| Formula | System | Theory | Remark | Vacuum work function [eV] |
|---|---|---|---|---|
| NbWS2Te2 | sheet, +0.5% biaxial strain in its plane | rVV10 | doubtful | 4.9 |
| vanadium(III) oxybromide (VOBr) | two-dimensional (2D) nanosheet, uniaxial strain εxx = +2%, x ∥ shortest lattice vector | DFT-PBEsol | - | 4.9 |
| ZnIn2S4 | sheet, +2.4% biaxial strain in its plane | DFT-PBE | doubtful | 4.5 |
| VS2 | sheet, +1.5% uniaxial strain along a shortest lattice vector, other dimensions held | DFT-PBEsol | - | 6.0 |
| Nb₅S₈ | two-dimensional (2D) nanosheet | RPBE | - | 5.9 |
| yttrium monochloride (YCl) | two-dimensional (2D) nanosheet | DFT-PBEsol | - | 4.7 |
| SnSeTe | two-dimensional (2D) nanosheet, using the MoSeTe cell parameters | DFT (LDA) | doubtful | 5.4 |
| Hf₂Sn₂SSe₇ | two-dimensional (2D) nanosheet | DFT-PBE | doubtful | 5.8 |
| niobium diselenide (NbSe₂) | two-dimensional (2D) nanosheet | DFT-PBE | - | 4.9 |
| RuFeCl6 | sheet | DFT-HSE06 | doubtful | 6.3 |
| HfVS₄ | two-dimensional (2D) nanosheet | DFT-PBEsol | - | 5.8 |
| FeSe | sheet, +2% uniaxial strain along a shortest lattice vector | DFT (LDA) | doubtful | 4.6 |
| zirconium diselenide (ZrSe₂) | two-dimensional (2D) nanosheet, using the TiSe₂ cell parameters | DFT-PBEsol | doubtful | 5.3 |
| TiVP₂S₆ | two-dimensional (2D) nanosheet | DFT (LDA) | - | 4.5 |
| tantalum disulfide (TaS₂) | two-dimensional (2D) nanosheet, isotropic in-plane strain of +2% | DFT-PBEsol | - | 6.0 |
| niobium ditelluride (NbTe₂) | two-dimensional (2D) nanosheet | DFT-r2SCAN | - | 5.2 |